Computed values

| Formula | Space group | System | Theory | Remark | Surface energy [J/m2] |
|---|---|---|---|---|---|
| Fe2Rh6B | Fm-3m | (111) surface, 8.9 Å film | GGA-PBEsol | - | 2.29 |
| Pb3 Se1 Sn2 Te4 | I4/mmm | (110) face, 9.5 Å film | PET-OMAD-S (machine-learned potential) | - | 0.25 |
| Cs1 H1 Na1 P1 | P3m1 | (11-20) face, 15.2 Å film | optB86b-vdW | doubtful: it includes the strain energy of another functional's geometry | 0.41 |
| Ag1 Mg1 Y2 | P4/mmm | (110) face, 10.4 Å film | HSE06 hybrid DFT | doubtful: it includes the strain energy of another functional's geometry | 1.04 |
| C1 Ge3 Si4 | P3m1 | (11-20) face, 7.4 Å film | rev-vdW-DF2 | doubtful: it includes the strain energy of another functional's geometry | 0.65 |
| Ca1 H1 P1 Zn1 | P63mc | (11-20) face, 7.9 Å film | GGA-PBEsol | - | 0.82 |
| Sr2OTe | Cmcm | (110) surface, 12.2 Å film | GGA-PBEsol | - | 0.68 |
| Ba2 S2 Se2 Ta1 | I4/mmm | (100) face, 7.2 Å film | rev-vdW-DF2 | doubtful: it includes the strain energy of another functional's geometry | 0.73 |